First-principles data

Sr7Ru4O19 (#12); r²SCAN; electron occupation of the 4d subshell per ruthenium atom 5.4; centre of gravity of the occupied Ru 4d states with respect to the Fermi energy -5.12 eV; electron occupation of the 2p subshell per oxygen atom 4.9; centre of gravity of the occupied O 2p states with respect to the Fermi energy -2.99 eV
C15H24CrN3 (#146); r2SCAN+rVV10; electron occupation of the 2p subshell per nitrogen atom 3.3; centre of gravity of the occupied N 2p states with respect to the top of the valence band -5.06 eV; electron occupation of the 1s subshell per hydrogen atom 0.7; centre of gravity of the occupied H 1s states with respect to the top of the valence band -5.93 eV; electron occupation of the 3d subshell per chromium atom 4.4; centre of gravity of the occupied Cr 3d states with respect to the top of the valence band -1.47 eV
NpPt5Si (P4/mmm); r²SCAN; electron occupation of the 3p subshell per silicon atom 2.8; centre of gravity of the occupied Si 3p states with respect to the Fermi energy -5.50 eV
TiPt2Cu (#59); r²SCAN; electron occupation of the 3d subshell per titanium atom 2.8; centre of gravity of the occupied Ti 3d states with respect to the Fermi energy -2.66 eV; electron occupation of the 5d subshell per platinum atom 9.0; centre of gravity of the occupied Pt 5d states with respect to the Fermi energy -3.79 eV; electron occupation of the 3d subshell per copper atom 9.7; centre of gravity of the occupied Cu 3d states with respect to the Fermi energy -2.89 eV
IrP3O9 (Cc); r²SCAN; electron occupation of the 5d subshell per iridium atom 7.0; centre of gravity of the occupied Ir 5d states with respect to the top of the valence band -2.04 eV; electron occupation of the 3p subshell per phosphorus atom 0.9; centre of gravity of the occupied P 3p states with respect to the top of the valence band -7.61 eV; electron occupation of the 2p subshell per oxygen atom 4.7; centre of gravity of the occupied O 2p states with respect to the top of the valence band -5.39 eV
La2Zn4GaGe3 (#115); r²SCAN; electron occupation of the 4p subshell per germanium atom 3.5; centre of gravity of the occupied Ge 4p states with respect to the Fermi energy -3.42 eV
Pd3Ge (Pnma); r²SCAN; electron occupation of the 4d subshell per palladium atom 9.3; centre of gravity of the occupied Pd 4d states with respect to the Fermi energy -3.03 eV; electron occupation of the 4s subshell per germanium atom 1.4; centre of gravity of the occupied Ge 4s states with respect to the Fermi energy -9.58 eV; electron occupation of the 4p subshell per germanium atom 2.6; centre of gravity of the occupied Ge 4p states with respect to the Fermi energy -4.57 eV
Ge4As2Te7 (#166); r2SCAN+rVV10; electron occupation of the 4p subshell per arsenic atom 3.0; centre of gravity of the occupied As 4p states with respect to the top of the valence band -4.47 eV; electron occupation of the 5s subshell per tellurium atom 1.8; centre of gravity of the occupied Te 5s states with respect to the top of the valence band -11.55 eV; electron occupation of the 5p subshell per tellurium atom 4.1; centre of gravity of the occupied Te 5p states with respect to the top of the valence band -3.19 eV
CaPtSn4 (#11); r²SCAN; electron occupation of the 5d subshell per platinum atom 9.0; centre of gravity of the occupied Pt 5d states with respect to the Fermi energy -4.01 eV; electron occupation of the 5s subshell per tin atom 1.6; centre of gravity of the occupied Sn 5s states with respect to the Fermi energy -7.33 eV; electron occupation of the 5p subshell per tin atom 2.7; centre of gravity of the occupied Sn 5p states with respect to the Fermi energy -3.45 eV
Ta6FeSn2 (#189); r²SCAN; electron occupation of the 5p subshell per tin atom 3.0; centre of gravity of the occupied Sn 5p states with respect to the Fermi energy -3.82 eV
Sr2Zn3InAl4 (P-4m2); r²SCAN; electron occupation of the 3d subshell per zinc atom 9.9; centre of gravity of the occupied Zn 3d states with respect to the Fermi energy -7.47 eV; electron occupation of the 5s subshell per indium atom 1.1; centre of gravity of the occupied In 5s states with respect to the Fermi energy -6.31 eV; electron occupation of the 5p subshell per indium atom 2.6; centre of gravity of the occupied In 5p states with respect to the Fermi energy -3.23 eV
SrSnSe2 (#11); r2SCAN+rVV10; electron occupation of the 5s subshell per tin atom 1.9; centre of gravity of the occupied Sn 5s states with respect to the top of the valence band -6.02 eV; electron occupation of the 5p subshell per tin atom 1.7; electron occupation of the 4p subshell per selenium atom 5.0; centre of gravity of the occupied Se 4p states with respect to the top of the valence band -2.77 eV